2H-WS2 in P6_3/mmc, hexagonal by PBEsol, with HSE06's band energies → acoustic phonons' share of the electrons' resistance, to the nearest 5% 25 %, momentum relaxation time of electrons 73 fs, electron mobility from full matrix elements, along the best axis 240 cm²/(V s), size of the Seebeck coefficient with 10¹⁸ electrons per cm³, by that model 490 μV/K, electrons' density-of-states mass on HSE06's bands 1.73 mₑ, electron mobility in the basal plane 230 cm²/(V s)
cubic Na3LaO3 in Pm-3m, cubic by PBEsol, with HSE06's band energies → acoustic phonons' share of the electrons' resistance, to the nearest 5% 0.00 %, momentum relaxation time of electrons 21 fs, electron mobility from full matrix elements, along the best axis 82 cm²/(V s), size of the Seebeck coefficient with 10¹⁸ electrons per cm³, by that model 340 μV/K, electrons' density-of-states mass on HSE06's bands 0.44 mₑ, weighted electron mobility, the mobility times the density-of-states mass to the power 3/2 24 cm²/(V s)
BaHgO2 in R-3m by PBEsol, with HSE06's band energies → acoustic phonons' share of the electrons' resistance, to the nearest 5% 5 %, momentum relaxation time of electrons 7 fs, electron mobility from full matrix elements, along the best axis 17 cm²/(V s), size of the Seebeck coefficient with 10¹⁸ electrons per cm³, by that model 560 μV/K, electrons' density-of-states mass on HSE06's bands 2.33 mₑ, electron mobility in the basal plane, where the crystal is tetragonal, trigonal or hexagonal 17 cm²/(V s)
tetragonal AgCd2AlTe4 in I-42m, tetragonal by PBEsol, with HSE06's band energies → acoustic phonons' share of the electrons' resistance, to the nearest 5% 0.00 %, momentum relaxation time of electrons 77 fs, electron mobility from full matrix elements, along the best axis 1000 cm²/(V s), size of the Seebeck coefficient with 10¹⁸ electrons per cm³, by that model 220 μV/K, electrons' density-of-states mass on HSE06's bands 0.12 mₑ, electron mobility in the basal plane, where the crystal is tetragonal, trigonal or hexagonal 1000 cm²/(V s)
trigonal SrAs2O6 in P-31m, trigonal by PBEsol, with HSE06's band energies → acoustic phonons' share of the electrons' resistance, to the nearest 5% 0.00 %, momentum relaxation time of electrons 17 fs, electron mobility from full matrix elements, along the best axis 75 cm²/(V s), size of the Seebeck coefficient with 10¹⁸ electrons per cm³, by that model 350 μV/K, electrons' density-of-states mass on HSE06's bands 0.46 mₑ, electron mobility in the basal plane, where the crystal is tetragonal, trigonal or hexagonal 75 cm²/(V s)
HgCd2S3 in Imm2 by PBEsol, with HSE06's band energies → acoustic phonons' share of the electrons' resistance, to the nearest 5% 0.00 %, momentum relaxation time of electrons 52 fs, electron mobility from full matrix elements, along the best axis 640 cm²/(V s), size of the Seebeck coefficient with 10¹⁸ electrons per cm³, by that model 210 μV/K, electrons' density-of-states mass on HSE06's bands 0.14 mₑ, weighted electron mobility, the mobility times the density-of-states mass to the power 3/2 31 cm²/(V s)
TbZnSbO in P4/nmm by PBEsol, with HSE06's band energies → acoustic phonons' share of the electrons' resistance, to the nearest 5% 15 %, momentum relaxation time of electrons 17 fs, electron mobility from full matrix elements, along the best axis 31 cm²/(V s), size of the Seebeck coefficient with 10¹⁸ electrons per cm³, by that model 510 μV/K, electrons' density-of-states mass on HSE06's bands 1.59 mₑ, electron mobility in the basal plane, where the crystal is tetragonal, trigonal or hexagonal 31 cm²/(V s)
calcite-type ScBO3 by PBEsol, with HSE06's band energies → acoustic phonons' share of the electrons' resistance, to the nearest 5% 0.00 %, momentum relaxation time of electrons 17 fs, electron mobility from full matrix elements, along the best axis 21 cm²/(V s), size of the Seebeck coefficient with 10¹⁸ electrons per cm³, by that model 580 μV/K, electrons' density-of-states mass on HSE06's bands 2.95 mₑ, electron mobility in the basal plane, where the crystal is tetragonal, trigonal or hexagonal 21 cm²/(V s)